First-principles data

| crystal | space group | system | functional | remark | result | measured |
|---|---|---|---|---|---|---|
| CdMgO2 | Pmmn | - | MACE-MPA-0 (machine-learned potential) | - | Θ_D (elastic) 472.8 K | - |
| BiPb2Au2Sb | P-4m2 | - | SCAN+rVV10 | - | atomic volume 27.0 Å³ per atom | - |
| ZrHf3CN2 | I4mm | - | DFT (PBEsol) | without LO-TO splitting | highest Γ-point phonon frequency 652 cm^-1 | - |
| AlGaS2Se | Cm | - | DFT (LDA) | - | atomic volume 21.6 Å³ per atom | - |
| Ag3SbTe3 | R3c | - | hybrid DFT (HSE06) | - | calculated smallest valence-to-conduction band gap at the same k-point 1.606 eV; hole effective mass (harmonic mean over directions) 0.459 mₑ | - |
| Rb2Sc2F4Br3Cl | I4mm | - | DFT (PBEsol) | - | atomic volume 24.2 Å³ per atom | - |
| CuCsSe | Cmcm | - | MACE-MPA-0 (machine-learned potential) | without LO-TO splitting | highest Γ-point phonon frequency 301 cm^-1 | - |
| GaAlIn2B2As6 | P1 | - | DFT (PBEsol) | doubtful: the gap is so narrow that the bands may be inverted | hole effective mass (harmonic mean over directions) 0.091 mₑ | - |
| beta-dialuminium titanium pentaoxide | Cmcm | - | PET-MAD-S 1.6+D3(BJ) (machine-learned potential) | - | average lattice thermal conductivity at 300 K 14.22 W m⁻¹ K⁻¹; Tr(κ_L)/3 at 300 K with zero isotopic mass variance 14.27 W m⁻¹ K⁻¹ | thermal conductivity 2 W/(m K) |
| CoFe3MnSc | R3m | - | DFT (r2SCAN) | - | formation energy -0.15 eV atom⁻¹ | - |
| A15 wolfram | - | - | BEEF-vdW | doubtful | DOS within ~0.2 eV of E_F 0.314 states/eV per atom | - |
| BiRb2SbO4 | C2 | - | hybrid DFT (HSE06) | doubtful: it includes the strain energy of another functional's geometry | enthalpy of mixing ΔH_mix from the C2/c end members RbSbO2 and RbBiO2 1.004 meV atom⁻¹ | - |
| Ga6SbAs5 | Cm | - | DFT (PBEsol) | - | G_Hill 37.85 GPa; VRH Young's modulus 94.09 GPa; highest Gamma-point phonon wavenumber of the calculated cell 264.8 cm^-1; enthalpy of mixing ΔH_mix from the R-3m end members GaSb and GaAs 9.447 meV atom⁻¹; polycrystalline Poisson's ratio ν (Hill average) 0.243; theoretical Vickers hardness (H_v, empirical model) 5.716 GPa | - |
| AlZr2C MAX phase | P6_3/mmc | - | BEEF-vdW | - | atomic volume 17.4 Å³ per atom | - |
| BaLuPd2P2 | P-3m1 | on the lattice of BaLaPd2P2 | hybrid DFT (HSE06) | - | DOS within ~0.2 eV of E_F 0.182 states/eV per atom | - |
| MoAs2 (molybdenum diarsenide) | C2/m | at 20 GPa | DFT (r2SCAN) | without LO-TO splitting | highest Γ-point phonon frequency 367 cm^-1 | - |
| TaVCSe2 | P3m1 | +1.5% biaxial strain in the (11-20) plane | vdW-DF-C09 | - | atomic volume 16.4 Å³ per atom | - |
| SrCaCd2Sn2 | P3m1 | - | DFT (r2SCAN) | - | c33 59.26 GPa; c44 37.74 GPa; polycrystalline Poisson's ratio ν (Hill average) 0.211; polycrystalline longitudinal sound velocity 3.841 km s⁻¹; isotropic aggregate V_S 2.324 km s⁻¹; Θ_D (elastic) 252.2 K | - |
| Al3BAs3Sb | P3m1 | on the lattice of Al3BP3Sb | DFT (r2SCAN) | - | mean NN distance 2.320 Å; mean distance d_avg of the 4 nearest atoms from the As site 2.347 Å | - |
| SnMoScN | P-6m2 | - | BEEF-vdW | - | formation energy -0.65 eV atom⁻¹ | - |
| Cu2GaAlS4 | I-4 | - | WC | - | atomic volume 18.5 Å³ per atom | - |
| Cr3Si-type PtMo3 | - | - | DFT (LDA) | doubtful: the average over energy may be far from the value at the Fermi level itself, and can even change the other way | DOS within ~0.2 eV of E_F 0.986 states/eV per atom | - |
| K3CsFr2I6 | C2/m | - | r²SCAN+D4+SOC | - | conduction-band effective mass 0.34 mₑ | - |
| In2S2Se | Cc | - | HISS+SOC | - | calculated electronic band gap 2.60 eV | - |